- ZrBaNaSbO₆ [R3]: r²SCAN formation energy from the elements -2.69 eV atom⁻¹
- NaBC₇ [Pm]: r²SCAN formation energy from the elements -0.07 eV atom⁻¹
- CuBTe [Fm3̄]: r²SCAN+rVV10 formation energy from the elements 0.20 eV atom⁻¹
- Sc₁₀C₃O₈ [P1̄]: r²SCAN formation energy from the elements -2.76 eV atom⁻¹
- As₂P₉ [C2/c]: vdW-DF3-opt2 formation energy from the elements 0.03 eV atom⁻¹
- Cu₄BC₃N₂ [P3m1]: r²SCAN+rVV10 formation energy from the elements -0.01 eV atom⁻¹
- HgRbF₃ [Pnma]: r²SCAN+rVV10 formation energy from the elements -2.21 eV atom⁻¹
- Ga₅CoK [Cmcm]: r²SCAN+rVV10 formation energy from the elements -0.08 eV atom⁻¹
- GeTeO5 [P21/c]: r²SCAN+rVV10 formation energy from the elements -1.29 eV atom⁻¹
- Au₇Sr₄ [P2/m]: r²SCAN+rVV10 formation energy from the elements -0.72 eV atom⁻¹
- AlGaSr₂ [P6₃/mmc]: r²SCAN+rVV10 formation energy from the elements -0.37 eV atom⁻¹
- CaSrI₄ [P2/c]: r²SCAN+rVV10 formation energy from the elements -1.86 eV atom⁻¹
- Ga₂AsP [Pmc2₁]: r²SCAN+rVV10 formation energy from the elements -0.46 eV atom⁻¹
- Ti₅NaO₄ [R3m]: r²SCAN+rVV10 formation energy from the elements -2.29 eV atom⁻¹
- Sn₁₉Mn₁₈Sc₃ [Cm]: r²SCAN formation energy from the elements -0.07 eV atom⁻¹
- Hf7B10N2 [P-6m2]: PBEsol formation energy from the elements -1.23 eV atom⁻¹